First-principles data

formula  space group  system  theory  net magnetic moment μ [μB/atom]
hexagonal GePt4V  P-6m2  biaxially strained by +2.4% in the (0001) plane, cell otherwise fixed  GGA-PBEsol  0.2
hexagonal MoS2Se2V  P-6m2  -  DFT-LDA  0.1